Computed values

formula & case & functional & remark & result \\
\hline
V_O–Cl complex near the a-HfO$_2$/1L-WSe$_2$ interface & 2.0 Å into the amorphous HfO2 from interface 1 & HISS & one site in one model; not checked against measurements & energy gain on capture of a free Cl atom (positive if bound) without change of the charge state +1 5.34 eV \\
As dangling bond (backed by one As, one Ga and one In) with added Cl near the interface of Al$_2$O$_3$ on As-terminated In$_{0.5}$Ga$_{0.5}$As(001) & 1.3 Å into the In0.5Ga0.5As from interface 2, the lower As-terminated (001) face of In0.5Ga0.5As against Al2O3 & r2SCAN meta-GGA & one site in one model; the site was built around H, so may be tight; a lower structure may be missing; the passivant doesn't stay bonded at the defect; the defect moves or rebonds away from this site; not checked against measurements & energy gain on capture of a free Cl atom (positive if bound) without change of the charge state -1 2.51 eV; binding energy (BE) relative to gas-phase atomic Cl (E$_F$ − E$_{VBM}$ = 0 in In$_{0.5}$Ga$_{0.5}$As, positive means bound) 2.51 eV; energy cost of removing the bound Cl as a free atom with E$_F$ at mid-gap of In$_{0.5}$Ga$_{0.5}$As 2.51 eV; Cl binding energy E$_b$ (free-atom reference, positive if bound, E$_F$ at the In$_{0.5}$Ga$_{0.5}$As CBM) 2.51 eV \\